Crystal; System; Functional; Remark; Shortest Si-Si bond length at the antisite atom [angstrom]; Nearest-neighbor Si-Ta distance from the antisite atom [angstrom]; Nearest-neighbor Si-W distance from the antisite atom [angstrom]; Bader atomic charge, Si antisite atom [e]; Atomic volume of the Si antisite from Voronoi tessellation [Å^3]
silicon on W sites in the tetragonal WSi2(110) / Ta-terminated WC-type TaN(0001) coincidence interface; lowest-energy site, 1 antisite per 0.71 nm², 4:9 surface-cell coincidence, twist 0.2°, TaN strain 3.1% and 2.3%; DFT-r2SCAN; an idealized interface, with no sites tried inside the TaN; 2.36; 2.68; 2.85; -0.45; 14.5